Calculations on a neutral S-on-Mo antisite in 2H-MoS2 [P63/mmc] (24-atom cell) with vdW-DF-cx yield a computed largest gap near E_F of 0.207 eV and a computed energy gap between occupied and unoccupied states of 0.000 eV.
Calculations on a neutral In vacancy (site 1 of 3) in In3Ga2AlN6 [P3m1] (relative to the pure elements, supercell of 36 atoms) with GGA-PBE yield a defect formation enthalpy ΔH_f of 5.5 eV.
Calculations on a NbSiAs(100) slab [P4/nmm] (film thickness 7.0 Å) with LDA yield a DOS within ~0.2 eV of E_F of 0.606 states/eV per atom.
Calculations on a diniobium carbide(11-20) slab [P-3m1] (film thickness 6.3 Å) with PET-OMAD-S (machine-learned potential) yield an E_surf of 3.1 J/m².
With GGA-PBEsol, we obtain for a TiNbN2(001) slab [I4_1/amd] (film thickness 4.3 Å) an E_surf of 1.5 J/m².
Calculations on ordered Ge0.625Si0.375 [P3m1] with GGA-PBE yield a computed largest gap near E_F of 0.331 eV and a computed energy gap between occupied and unoccupied states of 0.331 eV.
Calculations on K2SeS2 [Cmc21] with r2SCAN+D3(BJ) yield an average electronic part of the relative permittivity of 4.574 and a n_avg (long-wavelength limit, mean over directions) of 2.139.
Calculations on a Cu4Al3(11-20) slab [R-3m] (film thickness 4.0 Å) with GGA-PBEsol yield a DOS within ~0.2 eV of E_F of 0.349 states/eV per atom.